Relaxed structures from a DFT study of these cases:
- Ir in place of one Si atom in the top plane of the Si-terminated TaSi2(10-12) surface
- Ir in place of one Si atom 0.4 Å below the Si-terminated TaSi2(10-12) surface
- Ir in place of one Si atom 1.9 Å below the Si-terminated TaSi2(10-12) surface
- Ir in place of one Si atom 4.2 Å below the Si-terminated TaSi2(10-12) surface

They can include metastable forms, forms that only their symmetry keeps from distorting, and reference structures, such as a clean host or a free molecule. Many lattices were held, and may come from another functional. Learned potentials proposed many of the starting structures, and made any amorphous part.

A slab (1 Ir, 51 Si and 24 Ta atoms), relaxed in rev-vdW-DF2 with the first 24 atoms held:
76
Lattice="9.6002 0 0 0 10.607 0 0 0 23.9" pbc="T T F"
Si 1.147 6.573 5.538
Si 5.947 6.573 5.538
Si 3.547 10.157 5.5
Si 8.347 10.157 5.5
Si 2.4 2.47 5.988
Si 7.2 2.47 5.988
Si 3.654 5.536 6.361
Si 8.454 5.536 6.361
Ta 1.2 9.047 6.38
Ta 6 9.047 6.38
Ta 0 1.433 6.81
Ta 4.8 1.433 6.81
Ta 1.2 4.425 7.24
Ta 6 4.425 7.24
Si 3.654 7.937 7.259
Si 8.454 7.937 7.259
Si 2.4 0.395 7.632
Si 7.2 0.395 7.632
Si 3.547 3.315 8.12
Si 8.347 3.315 8.12
Si 1.147 6.899 8.082
Si 5.947 6.899 8.082
Si 0 9.819 8.569
Si 4.8 9.819 8.569
Si 1.261 2.263 8.917
Si 6.055 2.264 8.928
Ta 3.588 5.79 8.982
Ta 8.388 5.786 8.975
Ta 2.39 8.767 9.414
Ta 7.192 8.771 9.413
Ta 3.601 1.166 9.825
Ta 8.398 1.163 9.839
Si 1.245 4.664 9.829
Si 6.039 4.675 9.823
Si 4.794 7.751 10.216
Si 9.596 7.751 10.222
Si 1.135 0.046 10.72
Si 5.934 0.05 10.724
Si 3.556 3.65 10.693
Si 8.336 3.656 10.679
Si 2.377 6.579 11.16
Si 7.177 6.578 11.151
Ta 1.231 2.522 11.533
Ta 6.004 2.54 11.55
Si 3.65 9.641 11.551
Si 8.448 9.626 11.566
Ta 4.793 5.57 11.966
Ta 9.597 5.572 11.966
Si 3.664 1.431 12.424
Si 8.428 1.429 12.435
Ta 1.183 8.526 12.434
Ta 5.971 8.512 12.421
Si 2.39 4.523 12.8
Si 7.16 4.525 12.787
Si 1.184 0.373 13.338
Si 3.515 7.415 13.29
Si 8.33 7.417 13.294
Si 5.954 0.372 13.374
Si 9.529 3.395 13.518
Si 4.819 3.258 13.818
Ta 3.57 9.886 14.127
Ta 8.35 9.896 14.146
Si 1.196 6.345 14.326
Si 5.973 6.422 14.306
Ta 2.391 2.326 14.496
Ta 7.235 2.321 14.53
Ta 8.382 5.246 14.929
Ta 3.617 5.26 14.909
Si 1.187 8.933 15.069
Si 6.009 8.907 15.071
Si 4.84 1.294 15.377
Si 0.095 0.964 15.556
Si 5.952 4.364 15.736
Si 3.955 7.677 15.693
Si 8.683 7.683 15.706
Ir 0.326 3.26 15.772

A slab (1 Ir, 51 Si and 24 Ta atoms), relaxed in rev-vdW-DF2 with the first 24 atoms held:
76
Lattice="9.6002 0 0 0 10.607 0 0 0 23.9" pbc="T T F"
Si 1.147 6.573 5.538
Si 5.947 6.573 5.538
Si 3.547 10.157 5.5
Si 8.347 10.157 5.5
Si 2.4 2.47 5.988
Si 7.2 2.47 5.988
Si 3.654 5.536 6.361
Si 8.454 5.536 6.361
Ta 1.2 9.047 6.38
Ta 6 9.047 6.38
Ta 0 1.433 6.81
Ta 4.8 1.433 6.81
Ta 1.2 4.425 7.24
Ta 6 4.425 7.24
Si 3.654 7.937 7.259
Si 8.454 7.937 7.259
Si 2.4 0.395 7.632
Si 7.2 0.395 7.632
Si 3.547 3.315 8.12
Si 8.347 3.315 8.12
Si 1.147 6.899 8.082
Si 5.947 6.899 8.082
Si 0 9.819 8.569
Si 4.8 9.819 8.569
Si 1.254 2.261 8.929
Si 6.055 2.262 8.927
Ta 3.589 5.786 8.982
Ta 8.391 5.786 8.976
Ta 2.39 8.769 9.41
Ta 7.19 8.769 9.416
Ta 3.597 1.16 9.823
Ta 8.395 1.16 9.827
Si 1.24 4.665 9.827
Si 6.047 4.669 9.823
Si 4.789 7.75 10.217
Si 9.592 7.754 10.216
Si 1.134 0.048 10.728
Si 5.934 0.05 10.722
Si 3.562 3.649 10.687
Si 8.357 3.649 10.693
Si 2.38 6.577 11.162
Si 7.189 6.577 11.15
Ta 6.009 2.535 11.545
Ta 1.212 2.53 11.552
Si 3.639 9.631 11.558
Si 8.448 9.64 11.566
Ta 0.007 5.561 11.993
Ta 4.811 5.578 11.954
Si 3.665 1.43 12.414
Si 8.465 1.435 12.426
Ta 1.176 8.527 12.408
Ta 5.973 8.512 12.416
Si 2.406 4.532 12.751
Si 7.168 4.518 12.777
Si 3.511 7.386 13.324
Si 8.335 7.429 13.279
Si 1.15 0.357 13.405
Si 5.97 0.355 13.355
Si 0 3.312 13.73
Si 4.807 3.286 13.783
Ta 3.56 9.865 14.131
Ta 8.361 9.882 14.155
Si 1.171 6.332 14.332
Si 5.976 6.436 14.316
Ta 2.395 2.336 14.485
Ta 7.192 2.327 14.484
Ta 8.405 5.238 14.893
Ta 3.506 5.191 14.951
Si 1.21 8.829 15.041
Si 5.989 8.899 15.07
Si 4.826 1.285 15.339
Si 0.025 1.393 15.411
Si 5.962 4.362 15.697
Si 3.957 7.651 15.746
Si 8.59 7.678 15.687
Ir 1.157 4.179 15.825

A slab (1 Ir, 51 Si and 24 Ta atoms), relaxed in rev-vdW-DF2 with the first 24 atoms held:
76
Lattice="9.6002 0 0 0 10.607 0 0 0 23.9" pbc="T T F"
Si 1.147 6.573 5.538
Si 5.947 6.573 5.538
Si 3.547 10.157 5.5
Si 8.347 10.157 5.5
Si 2.4 2.47 5.988
Si 7.2 2.47 5.988
Si 3.654 5.536 6.361
Si 8.454 5.536 6.361
Ta 1.2 9.047 6.38
Ta 6 9.047 6.38
Ta 0 1.433 6.81
Ta 4.8 1.433 6.81
Ta 1.2 4.425 7.24
Ta 6 4.425 7.24
Si 3.654 7.937 7.259
Si 8.454 7.937 7.259
Si 2.4 0.395 7.632
Si 7.2 0.395 7.632
Si 3.547 3.315 8.12
Si 8.347 3.315 8.12
Si 1.147 6.899 8.082
Si 5.947 6.899 8.082
Si 0 9.819 8.569
Si 4.8 9.819 8.569
Si 1.253 2.264 8.926
Si 6.052 2.263 8.93
Ta 3.593 5.789 8.974
Ta 8.385 5.788 8.975
Ta 2.392 8.768 9.414
Ta 7.191 8.766 9.412
Ta 3.603 1.165 9.821
Ta 8.397 1.163 9.827
Si 1.252 4.672 9.818
Si 6.043 4.67 9.831
Si 4.797 7.744 10.223
Si 9.591 7.748 10.227
Si 5.941 0.048 10.73
Si 1.138 0.066 10.704
Si 8.338 3.642 10.685
Si 3.552 3.655 10.689
Si 2.393 6.575 11.152
Si 7.193 6.568 11.168
Ta 1.195 2.553 11.541
Ta 6.006 2.534 11.555
Si 3.651 9.647 11.555
Si 8.445 9.647 11.552
Ta 9.59 5.534 11.96
Ta 4.801 5.555 11.993
Si 3.669 1.45 12.421
Si 8.46 1.468 12.432
Ta 1.2 8.543 12.404
Ta 5.977 8.513 12.43
Si 2.398 4.457 12.838
Si 7.192 4.512 12.8
Si 1.147 0.397 13.276
Si 3.534 7.427 13.293
Si 8.332 7.418 13.278
Si 5.957 0.356 13.394
Si 0.033 3.303 13.816
Si 4.827 3.286 13.8
Si 1.322 6.322 14.011
Ta 3.551 9.898 14.14
Ta 8.356 9.899 14.126
Si 6.046 6.399 14.334
Ta 2.402 2.251 14.495
Ta 7.212 2.307 14.499
Ta 3.665 5.279 14.899
Ta 8.404 5.269 14.913
Si 5.927 8.825 15.067
Si 1.128 9.05 15.084
Si 0.143 1.199 15.391
Si 4.829 1.352 15.371
Si 3.43 7.728 15.732
Si 8.484 7.754 15.718
Si 5.998 4.328 15.75
Ir 1.097 6.938 16.178

A slab (1 Ir, 51 Si and 24 Ta atoms), relaxed in rev-vdW-DF2 with the first 24 atoms held:
76
Lattice="9.6002 0 0 0 10.607 0 0 0 23.9" pbc="T T F"
Si 1.147 6.573 5.538
Si 5.947 6.573 5.538
Si 3.547 10.157 5.5
Si 8.347 10.157 5.5
Si 2.4 2.47 5.988
Si 7.2 2.47 5.988
Si 3.654 5.536 6.361
Si 8.454 5.536 6.361
Ta 1.2 9.047 6.38
Ta 6 9.047 6.38
Ta 0 1.433 6.81
Ta 4.8 1.433 6.81
Ta 1.2 4.425 7.24
Ta 6 4.425 7.24
Si 3.654 7.937 7.259
Si 8.454 7.937 7.259
Si 2.4 0.395 7.632
Si 7.2 0.395 7.632
Si 3.547 3.315 8.12
Si 8.347 3.315 8.12
Si 1.147 6.899 8.082
Si 5.947 6.899 8.082
Si 0 9.819 8.569
Si 4.8 9.819 8.569
Si 1.252 2.266 8.933
Si 6.053 2.267 8.927
Ta 3.589 5.791 8.979
Ta 8.388 5.791 8.979
Ta 2.391 8.768 9.412
Ta 7.189 8.768 9.409
Ta 3.595 1.162 9.824
Ta 8.4 1.165 9.825
Si 1.249 4.674 9.822
Si 6.037 4.676 9.83
Si 0.005 7.745 10.237
Si 4.79 7.752 10.221
Si 1.14 0.046 10.711
Si 5.925 0.053 10.712
Si 3.555 3.655 10.692
Si 8.348 3.655 10.689
Si 2.376 6.591 11.156
Si 7.178 6.574 11.155
Ta 6.003 2.541 11.541
Si 8.451 9.635 11.538
Ta 1.201 2.541 11.572
Si 3.646 9.64 11.559
Ta 0.011 5.559 11.954
Ta 4.806 5.565 11.99
Si 3.682 1.446 12.418
Si 8.424 1.447 12.39
Ta 5.987 8.526 12.405
Ta 1.168 8.54 12.473
Si 2.386 4.525 12.783
Si 7.194 4.501 12.799
Si 1.172 0.4 13.282
Si 5.934 0.374 13.325
Si 3.505 7.431 13.304
Si 8.331 7.399 13.269
Si 4.836 3.261 13.818
Si 0.013 3.222 13.853
Ta 3.542 9.906 14.148
Ta 8.31 9.907 14.1
Si 1.209 6.36 14.254
Si 5.996 6.42 14.305
Ta 2.43 2.318 14.459
Ta 7.252 2.256 14.528
Ta 3.622 5.235 14.911
Ta 8.431 5.241 14.92
Si 6.018 8.91 15.059
Si 1.135 9.371 15.256
Ir 0.135 1.075 15.409
Si 4.878 1.279 15.364
Si 8.919 7.707 15.607
Si 1.193 4.314 15.739
Si 6.013 4.343 15.708
Si 3.954 7.677 15.692

A slab (1 Ir, 51 Si and 24 Ta atoms), relaxed in rev-vdW-DF2 with the first 24 atoms held:
76
Lattice="9.6002 0 0 0 10.607 0 0 0 23.9" pbc="T T F"
Si 1.147 6.573 5.538
Si 5.947 6.573 5.538
Si 3.547 10.157 5.5
Si 8.347 10.157 5.5
Si 2.4 2.47 5.988
Si 7.2 2.47 5.988
Si 3.654 5.536 6.361
Si 8.454 5.536 6.361
Ta 1.2 9.047 6.38
Ta 6 9.047 6.38
Ta 0 1.433 6.81
Ta 4.8 1.433 6.81
Ta 1.2 4.425 7.24
Ta 6 4.425 7.24
Si 3.654 7.937 7.259
Si 8.454 7.937 7.259
Si 2.4 0.395 7.632
Si 7.2 0.395 7.632
Si 3.547 3.315 8.12
Si 8.347 3.315 8.12
Si 1.147 6.899 8.082
Si 5.947 6.899 8.082
Si 0 9.819 8.569
Si 4.8 9.819 8.569
Si 1.252 2.261 8.919
Si 6.051 2.265 8.933
Ta 3.591 5.786 8.983
Ta 8.382 5.789 8.973
Ta 2.39 8.768 9.414
Ta 7.186 8.769 9.406
Ta 3.598 1.163 9.827
Ta 8.406 1.167 9.83
Si 1.239 4.668 9.836
Si 6.039 4.674 9.829
Si 9.588 7.743 10.218
Si 4.791 7.751 10.215
Si 1.135 0.049 10.716
Si 5.942 0.06 10.716
Si 3.535 3.654 10.709
Si 8.356 3.658 10.679
Si 2.39 6.562 11.165
Si 7.184 6.578 11.16
Ta 1.214 2.517 11.51
Si 8.45 9.649 11.546
Si 3.654 9.651 11.55
Ta 5.989 2.551 11.557
Ta 0.004 5.573 11.995
Ta 4.811 5.562 11.985
Si 3.653 1.456 12.437
Si 8.475 1.465 12.416
Ta 1.187 8.52 12.401
Ta 5.981 8.523 12.403
Si 2.329 4.528 12.833
Si 7.236 4.491 12.804
Si 1.197 0.347 13.327
Si 5.966 0.366 13.341
Si 3.541 7.424 13.287
Si 8.328 7.423 13.306
Si 4.807 3.289 13.811
Ir 0.053 3.328 13.862
Ta 3.583 9.891 14.13
Ta 8.359 9.902 14.111
Si 5.988 6.449 14.318
Si 1.194 6.476 14.33
Ta 2.398 2.334 14.534
Ta 7.23 2.329 14.475
Ta 3.61 5.259 14.938
Ta 8.395 5.331 14.989
Si 1.225 8.903 15.047
Si 6.017 8.92 15.05
Si 0.1 1.239 15.319
Si 4.858 1.292 15.355
Si 5.989 4.384 15.725
Si 3.953 7.692 15.699
Si 8.692 7.78 15.737
Si 1.166 4.489 15.805

A slab (1 Ir, 51 Si and 24 Ta atoms), relaxed in rev-vdW-DF2 with the first 24 atoms held:
76
Lattice="9.6002 0 0 0 10.607 0 0 0 23.9" pbc="T T F"
Si 1.147 6.573 5.538
Si 5.947 6.573 5.538
Si 3.547 10.157 5.5
Si 8.347 10.157 5.5
Si 2.4 2.47 5.988
Si 7.2 2.47 5.988
Si 3.654 5.536 6.361
Si 8.454 5.536 6.361
Ta 1.2 9.047 6.38
Ta 6 9.047 6.38
Ta 0 1.433 6.81
Ta 4.8 1.433 6.81
Ta 1.2 4.425 7.24
Ta 6 4.425 7.24
Si 3.654 7.937 7.259
Si 8.454 7.937 7.259
Si 2.4 0.395 7.632
Si 7.2 0.395 7.632
Si 3.547 3.315 8.12
Si 8.347 3.315 8.12
Si 1.147 6.899 8.082
Si 5.947 6.899 8.082
Si 0 9.819 8.569
Si 4.8 9.819 8.569
Si 1.26 2.265 8.933
Si 6.043 2.263 8.933
Ta 3.582 5.789 8.974
Ta 8.389 5.789 8.979
Ta 2.385 8.784 9.414
Ta 7.181 8.758 9.388
Ta 3.6 1.167 9.823
Ta 8.387 1.152 9.827
Si 1.229 4.681 9.82
Si 6.041 4.674 9.826
Si 4.786 7.751 10.218
Si 9.552 7.801 10.234
Si 1.066 0.048 10.727
Si 8.34 3.643 10.687
Si 3.543 3.656 10.684
Si 6.011 0.05 10.766
Si 2.374 6.572 11.149
Si 7.161 6.582 11.134
Ta 5.985 2.556 11.547
Si 3.647 9.658 11.548
Ta 1.204 2.54 11.555
Ir 8.447 9.653 11.746
Ta 4.782 5.557 11.98
Ta 9.592 5.555 11.977
Si 3.651 1.449 12.426
Si 8.426 1.427 12.445
Ta 1.206 8.513 12.416
Ta 5.942 8.51 12.426
Si 2.375 4.522 12.784
Si 7.171 4.517 12.783
Si 8.303 7.475 13.206
Si 3.512 7.406 13.305
Si 1.166 0.377 13.369
Si 5.971 0.365 13.383
Si 4.795 3.294 13.796
Si 9.589 3.291 13.78
Ta 3.543 9.88 14.119
Si 1.182 6.445 14.303
Si 5.974 6.453 14.315
Ta 8.337 9.94 14.36
Ta 2.398 2.345 14.488
Ta 7.182 2.345 14.504
Ta 3.587 5.265 14.923
Ta 8.39 5.262 14.901
Si 1.187 8.911 15.065
Si 5.954 8.923 15.084
Si 0.068 1.331 15.347
Si 4.838 1.293 15.338
Si 8.615 7.686 15.629
Si 1.166 4.364 15.693
Si 5.957 4.372 15.703
Si 3.885 7.702 15.714
